Q: What does r²SCAN give for NiRh$_{2}$S$_{4}$ (Fd$\bar{3}$m, cubic) (remark: the magnetic order is undecided)?
A: The total magnetic moment per atom is 0.00 μ_B/atom.

Task: estimate the r2SCAN+rVV10 result for 2H-barium manganite (P6$_{3}$/mmc, hexagonal).
Answer: bulk modulus B$_{0}$ 99 GPa